DFT results

Formula & Case & Theory & Remark & net growth per cycle (GPC) of Ir at 100 °C [atoms/nm²] \\
\hline
two-step (AB) thermal ALD of Ir on single-crystal Ir(211), A = Ir(CH2CHCH2)3, B = HCOOH & doses: 10 Pa for 2 s then 100 Pa for 10 s, with 5 s purges & a mean-field microkinetic model on rev-vdW-DF2 (worse than guessing on published processes) & this model missed its lab check; every site acts as a step edge in the model; the precursor already loosens a ligand as it lands; the model has no sink for the precursor's carbon, so any that stays limits growth; by-products leave only because the model's crowding weakens their binding; unlimited, CVD-like growth from an endless supply of gas, with solid C favoured; may be a numerical spike & 54 \\